Simulation summary

noncrystalline SiO2 surface with 4.1 OH per 100 Å², etch step (*O)3SiF + COF2(g) → (*O)2SiF2 + *OCOF (COF2 breaking the Si-O back bond), central Si with r(Si–F) = 1.58 Å and r(Si–O) = 1.60, 1.61, 1.63 Å before reaction, scissile bond 1.63 Å, A_cell = 1.45 nm² / HSE06-D3(BJ)//r2SCAN+rVV10 with a CCSD(T) cluster correction (remark: not checked against measurements; one patch of a glass that a learned potential made; one site of one small amorphous model; the reference surface relaxed to a lower form; the surface is metastable, as it has a lower form) / reactant adsorption energy (negative if bound): -0.42 eV / ΔE_rxn from isolated reactants to product: -1.70 eV
Si(111), with one H on each top Si atom, etch step (*Si)3SiH + HBr(g) → (*Si)2SiHBr + *SiH (HBr breaking the Si-Si back bond), 1.15 nm² cell / ωB97M-V//r2SCAN+rVV10 with a CCSD(T) cluster correction (remark: not checked against measurements) / adsorption energy before reaction (negative if bound): -0.14 eV / reaction energy referenced to the separated reactants: 0.00 eV
H-covered Ge(110) surface, apart from the reacting sites, reaction Ge2H6(g) → Ge2H5* + H* (dissociative adsorption) at two bonded surface atoms (bare Ge and bare Ge), 1.36 nm² simulation cell / RPBE//r2SCAN+rVV10 (remark: not checked against measurements) / adsorption energy before reaction (negative if bound): 0.21 eV / energy of reaction, from isolated reactants to product: -0.82 eV
H/Si(001)-(2×1) with one subsurface Ge atom under the active site, reaction PH3(g) + H* → PH2* + H2(g) (exchange with a surface group; the two bonds swap partners) at a surface Si atom, 2.36 nm² simulation cell / HSE06-D3(BJ)//r2SCAN+rVV10 (remark: not checked against measurements) / adsorption energy before reaction (negative if bound): -0.31 eV / E(separated products) − E(separated reactants): -0.35 eV / E(adsorbed products) − E(separated reactants), before desorption: -0.41 eV / energy needed to release the adsorbed product into the gas phase: 0.06 eV
β-Si3N4(0001) with 6.0 OH and 6.0 NH per nm², reaction O-H* + Hf(NMe2)4 → O-Hf(NMe2)3* + HNMe2 (first ligand exchange), 1.50 nm² cell / r2SCAN+rVV10 (remark: not checked against measurements) / adsorption energy before reaction (negative if bound): -0.90 eV / E(separated products) − E(separated reactants): -1.56 eV / E(adsorbed products) − E(separated reactants), before desorption: -2.01 eV / energy needed to release the adsorbed product into the gas phase: 0.45 eV
β-ZrF4(100), ligand transfer F* + HI → I* + HF, which hands I to a top Zr atom (originally bonded to 6 F), 1.54 nm² cell / r2SCAN+rVV10 (remark: not checked against measurements) / adsorption energy before reaction (negative if bound): -0.61 eV / energy of reaction between the separated reactants and the separated products: 0.37 eV / energy of the adsorbed products relative to the separated reactants, before desorption: -0.17 eV / energy of the desorbed gaseous product relative to its adsorbed state: 0.54 eV
4H-SiC(000-1) with bilayer steps and an adsorbed H layer, reaction SiH4(g) + H* → SiH3* + H2(g) (exchange with a surface group; the molecule's Si atom gives one of its own H atoms to the leaving group, and takes the surface's) at a surface Si atom at a step's edge, 2.62 nm² simulation cell / HSE06-D3(BJ)//r2SCAN+rVV10 (remark: not checked against measurements) / adsorption energy before reaction (negative if bound): -0.30 eV / E(separated products) − E(separated reactants): 0.07 eV / E(adsorbed products) − E(separated reactants), before desorption: 0.04 eV / energy needed to release the adsorbed product into the gas phase: 0.04 eV